Calculated properties

r²SCAN on r²SCAN+rVV10 geometries gives a surface O atom (bonded to 3 Hf, and to W of the adsorbate; 1.1 Å below the adsorbate-free surface's top heavy atom) beside the adsorbed product of the step O-H* + WF6 → O-WF5* + HF on HfO2(-111) (monoclinic, hydroxylated, 2.3 terminal OH nm⁻² + 2.3 bridging OH nm⁻²) (θ = 0.76 nm⁻²) (remark: the product may have lower forms) an O Bader charge (ground state) of -1.27 e and a Bader atomic charge q(O) in the core-hole final state, hole charge counted of -0.79 e.